Computed values

Crystal, Symmetry, Case, Method, Remark, Result
FeKO6Ti2, "C2/c, #15", -, HISS, not the ground state, computed widest band gap in the vicinity of the Fermi level 4.751 eV; computed energy gap between occupied and unoccupied states 4.751 eV; highest spin magnetic moment among all atomic sites 4.025 μ_B
Al3InP4, "R3m, #160", "Cd incorporated on the In sublattice (Cd_In), 1 of 4 replaced", r2SCAN, "doubtful: the moment doesn't fit the electron count, so bands are partly filled on this k-mesh", computed widest band gap in the vicinity of the Fermi level 1.210 eV; computed energy gap between occupied and unoccupied states 0.000 eV
Ga2S2Te, "I4_1md, #109", "Ge incorporated on the S sublattice (Ge_S), 1 of 16 replaced", PBEsol, -, computed widest band gap in the vicinity of the Fermi level 1.563 eV; computed energy gap between occupied and unoccupied states 1.563 eV
pyrochlore-type lanthanum zirconium oxide, -, "Zn incorporated on the Zr sublattice (Zn_Zr), 1 of 8 replaced", HSE06, -, computed widest band gap in the vicinity of the Fermi level 4.177 eV; computed energy gap between occupied and unoccupied states 0.385 eV; net spin magnetization integrated over the cell 2 μ_B; highest spin magnetic moment among all atomic sites 0.288 μ_B
Pt2S7Sn2Te, "Cm, #8", "neutral Sn-on-Pt antisite defect (Sn_Pt), 24-atom supercell", LDA, -, computed widest band gap in the vicinity of the Fermi level 0.412 eV; computed energy gap between occupied and unoccupied states 0.412 eV
strontium carbonate, "Imm2, #44", "B incorporated on the C sublattice (B_C), 1 of 8 replaced", LDA, -, computed widest band gap in the vicinity of the Fermi level 4.134 eV; computed energy gap between occupied and unoccupied states 0.045 eV
Sc3AlO6, C2/m, "neutral Al-on-Sc antisite (6-fold site), 40-atom cell", HISS, -, computed widest band gap in the vicinity of the Fermi level 5.862 eV; computed energy gap between occupied and unoccupied states 5.862 eV
AlIn3N8Sc4, "Pmm2, #25", "C incorporated on the N sublattice (C_N) (site 3 of 6), 1 of 16 replaced", r2SCAN, -, computed widest band gap in the vicinity of the Fermi level 0.551 eV; computed energy gap between occupied and unoccupied states 0.000 eV